| Formula | System | Method | Remark | Log10 of the uptake rate on W(110) over that on Si3N4 (150 °C) | Log10 of the uptake rate on W(110) over that on Si3N4 (250 °C) | Log10 of the uptake rate on W(110) over that on Si3N4 (350 °C) |
|---|---|---|---|---|---|---|
| uncovered W(110) vs. NH2/NH-terminated amorphous Si3N4 (4.3 and 4.3 per nm² respectively) | initial uptake of Hf(NO3)4 after the inhibitor (dimethylamino)trimethylsilane (100 Pa; a full layer wherever it stays), precursor gas at 10 Pa | transition-state theory on optB88-vdW//r²SCAN+rVV10 (no better than guessing on published processes) | r2SCAN+rVV10 missed its lab check on sticking probabilities; first steps on ideal surfaces, not a film's selectivity; one patch of a glass that a learned potential made; the slab has a lower form; this approach missed its lab check on selectivity; uptake on Si3N4 may be too high; uptake on W(110) may be too high | 0.0 | 0.5 | 1.4 |